DFT results

When interstitial C in 4H-SiC (space group P63mc) (net spin 0 μB at charge +2 and 1 μB at charge +1) is calculated with HISS (remark: such barriers missed their lab check, and real ones can be far lower), the nonradiative electron capture barrier in the Marcus approximation, charge state +2 before capture is 1.54 eV, the height of the crossing point above the initial-state minimum in the configuration coordinate diagram, hole capture at q = +1 is 0.16 eV and the Marcus barrier for valence-band hole capture by the +1 charge state is 0.14 eV.
When the vacancy-hydrogen pair (V$_{Si}$–H$_{i}$) in diamond cubic Si (space group Fd-3m) (spin magnetic moments of 0 and 1 μB in charge states +1 and 0, respectively) is calculated with r2SCAN (remark: the carrier changes its orbital on the way; such barriers missed their lab check, and real ones can be far lower), the nonradiative electron capture barrier in the Marcus approximation, charge state +1 before capture is 0.73 eV, the height of the crossing point above the initial-state minimum in the configuration coordinate diagram, hole capture at q = 0 is 0.02 eV and the Marcus barrier for valence-band hole capture by the 0 charge state is 0.01 eV.
We ran DD-r²SCAN on carbon replacing oxygen in m-HfO$_{2}$ (O site in a shell of 3 Hf, mean radius 2.08 Å, charge states +2 and +1 with net moments of 0 μB and 1 μB respectively, the +2 state being metastable) (remark: one charge is never the lowest (negative U); the spin is unsure; a lower electronic state was found; such barriers missed their lab check, and real ones can be far lower) and found that its nonradiative electron capture barrier in the Marcus approximation, charge state +2 before capture is 0.95 eV.
When interstitial Au in β-Si3N4 (space group P63/m) (net spin 0 μB at charge +1 and 1 μB at charge 0) is calculated with DD-r²SCAN (remark: such barriers missed their lab check, and real ones can be far lower), the nonradiative electron capture barrier in the Marcus approximation, charge state +1 before capture is 1.13 eV and the Marcus barrier for valence-band hole capture by the 0 charge state is 2.13 eV.
We ran HSE06 on a fluorine interstitial in wurtzite GaN (space group P6$_{3}$mc) (spin magnetic moments of 1 and 0 μB in charge states 0 and -1, respectively) (remark: one charge is never the lowest (negative U); from an extrapolated curve; such barriers missed their lab check, and real ones can be far lower) and found that its nonradiative electron capture barrier in the Marcus approximation, charge state 0 before capture is 0.11 eV, its height of the crossing point above the initial-state minimum in the configuration coordinate diagram, hole capture at q = -1 is 0.16 eV and its Marcus barrier for valence-band hole capture by the -1 charge state is 0.15 eV.